DFT results

When the RhCo(101) surface (I4₁/amd) (film 13.0 angstroms in thickness) is calculated with r²SCAN, the density of states within about 0.2 eV of the Fermi level is 0.906 states/eV per atom, the spin polarisation near the Fermi level is -52.53 % and the largest spin moment on one atom is 2.315 μB.